DFT results

According to r2SCAN with HSE06 band edges, C substituting for O (CO) in KPO₃ (P2₁/c) (crystallographic site 4e, x/a = 0.16, y/b = 0.04, z/c = 0.14) has a zero phonon line (electron capture at charge 0) of 3.89 eV, a relaxation energy (electron capture at charge 0) of 1.97 eV, a mean phonon energy (electron capture at charge 0) of 68 meV, a lower bound on the Huang Rhys factor (electron capture at charge 0) of 29.1, a classical barrier to nonradiative capture (electron capture at charge 0) of 0.47 eV and an emission peak if radiative (electron capture at charge 0) of 1.92 eV.
According to r2SCAN with HSE06 band edges, Cl on O's site in KTaP2O6(P2O7) (P212121) (site 4a at 0.1 0.4 0.92) (remark: further charges may be stable) has a zero phonon line (hole capture at charge 0) of 3.90 eV, a relaxation energy (hole capture at charge 0) of 0.96 eV, a mean phonon energy (hole capture at charge 0) of 111 meV, a lower bound on the Huang Rhys factor (hole capture at charge 0) of 8.6, a classical barrier to nonradiative capture (hole capture at charge 0) of 2.24 eV and an emission peak if radiative (hole capture at charge 0) of 2.94 eV.
At the r2SCAN with HSE06 band edges level, a F self-interstitial (Fᵢ) in ZnTiF₆ (R3̄) shows a zero phonon line (electron capture at charge 0) of 4.18 eV, a relaxation energy (electron capture at charge 0) of 2.51 eV, a mean phonon energy (electron capture at charge 0) of 61 meV, a lower bound on the Huang Rhys factor (electron capture at charge 0) of 40.8, a classical barrier to nonradiative capture (electron capture at charge 0) of 0.28 eV and an emission peak if radiative (electron capture at charge 0) of 1.67 eV.
At the r2SCAN+rVV10 with HSE06 band edges level, interstitial Cu in Au2(SeO3)2(SeO4) (Cmc21) (remark: further charges may be stable) shows a zero phonon line (electron capture at charge +2) of 1.71 eV, a relaxation energy (electron capture at charge +2) of 0.38 eV, a mean phonon energy (electron capture at charge +2) of 47 meV, a classical barrier to nonradiative capture (electron capture at charge +2) of 1.14 eV, an emission peak if radiative (electron capture at charge +2) of 1.33 eV and an emission width at 300 K (electron capture at charge +2) of 0.37 eV.
At the r2SCAN with HSE06 band edges level, the Y vacancy (VY) in Y₃CuSiS₇ (P6₃) (remark: further charges may be stable) shows a zero phonon line (electron capture at charge -2) of 1.40 eV, a relaxation energy (electron capture at charge -2) of 0.34 eV, a mean phonon energy (electron capture at charge -2) of 24 meV, a lower bound on the Huang Rhys factor (electron capture at charge -2) of 13.9, a classical barrier to nonradiative capture (electron capture at charge -2) of 0.83 eV and an emission peak if radiative (electron capture at charge -2) of 1.06 eV.
According to HSE, Nb substituting for Ti (NbTi) in orthorhombic BaTiO₃ (remark: further charges may be stable; By its imaginary polar vibration the perfect crystal would distort at 0 K, and these numbers are for the undistorted form) has a zero phonon line (hole capture at charge 0) of 3.41 eV, a relaxation energy (hole capture at charge 0) of 0.84 eV, a mean phonon energy (hole capture at charge 0) of 80 meV, a lower bound on the Huang Rhys factor (hole capture at charge 0) of 10.5, a classical barrier to nonradiative capture (hole capture at charge 0) of 1.95 eV and an emission peak if radiative (hole capture at charge 0) of 2.56 eV.
At the r2SCAN with HSE06 band edges level, F on O's site in LiTa3O8 (C2/c) (site 8f at 0.15 0.05 0.06) (remark: further charges may be stable) shows a zero phonon line (hole capture at charge 0) of 4.60 eV, a relaxation energy (hole capture at charge 0) of 1.07 eV, a mean phonon energy (hole capture at charge 0) of 72 meV, a lower bound on the Huang Rhys factor (hole capture at charge 0) of 14.8, a classical barrier to nonradiative capture (hole capture at charge 0) of 2.92 eV and an emission peak if radiative (hole capture at charge 0) of 3.53 eV.
At the r2SCAN with HSE06 band edges level, F on O's site in Ba2SrWO6 (C2/m) (site 4i at 0.28 0 0.21) (remark: further charges may be stable) shows a zero phonon line (hole capture at charge 0) of 3.75 eV, a relaxation energy (hole capture at charge 0) of 0.95 eV, a mean phonon energy (hole capture at charge 0) of 81 meV, a lower bound on the Huang Rhys factor (hole capture at charge 0) of 11.8, a classical barrier to nonradiative capture (hole capture at charge 0) of 2.07 eV and an emission peak if radiative (hole capture at charge 0) of 2.80 eV.
At the r2SCAN with HSE06 band edges level, B vacancy in Sr3SbBO3 (P63/mmc) shows a zero phonon line (electron capture at charge -2) of 1.66 eV, a relaxation energy (electron capture at charge -2) of 0.71 eV, a mean phonon energy (electron capture at charge -2) of 47 meV, a lower bound on the Huang Rhys factor (electron capture at charge -2) of 15.2, a classical barrier to nonradiative capture (electron capture at charge -2) of 0.32 eV and an emission peak if radiative (electron capture at charge -2) of 0.95 eV.
At the r2SCAN with HSE06 band edges level, Mn substituting for Ca (MnCa) in cuspidine (Ca₄Si₂O₇F₂) (crystallographic site 4e, x/a = 0.03, y/b = 0.08, z/c = 0.32) shows a zero phonon line (electron capture at charge +1) of 4.03 eV, a relaxation energy (electron capture at charge +1) of 2.22 eV, a mean phonon energy (electron capture at charge +1) of 67 meV, a classical barrier to nonradiative capture (electron capture at charge +1) of 0.37 eV, an emission peak if radiative (electron capture at charge +1) of 1.82 eV and an emission width at 300 K (electron capture at charge +1) of 0.98 eV.
At the r2SCAN with HSE06 band edges level, a K-on-Ca antisite (KCa) in K₂Ca₆Si₄O₁₅ (P2/c) (crystallographic site 2e, x/a = 0, y/b = 0.7, z/c = 0.25) (remark: further charges may be stable) shows a zero phonon line (electron capture at charge 0) of 5.26 eV, a relaxation energy (electron capture at charge 0) of 1.36 eV, a mean phonon energy (electron capture at charge 0) of 67 meV, a lower bound on the Huang Rhys factor (electron capture at charge 0) of 20.2, a classical barrier to nonradiative capture (electron capture at charge 0) of 2.78 eV and an emission peak if radiative (electron capture at charge 0) of 3.89 eV.
According to r2SCAN+rVV10 with HSE06 band edges, the O vacancy (VO) in Pd(IO₃)₂ (Pbca) (crystallographic site 8c, frac. coords. [0.18, -0.01, 0.45]) has a zero phonon line (hole capture at charge -1) of 2.04 eV, a relaxation energy (hole capture at charge -1) of 0.41 eV, a mean phonon energy (hole capture at charge -1) of 57 meV, a lower bound on the Huang Rhys factor (hole capture at charge -1) of 7.1, a classical barrier to nonradiative capture (hole capture at charge -1) of 1.65 eV and an emission peak if radiative (hole capture at charge -1) of 1.63 eV.